Calculated properties

[DD-PBE0 + transition-state theory with r²SCAN prefactors] H_O (one H on an O site) in amorphous In-Ga-Zn oxide with In:Ga:Zn = 1:3:2, per-site values, averaged (remark: a learned potential made the glass; not checked against measurements): log10 of the jump rate in Hz at 400 °C, lowest-barrier H hop between metal neighbours, charge state +1 = 0.4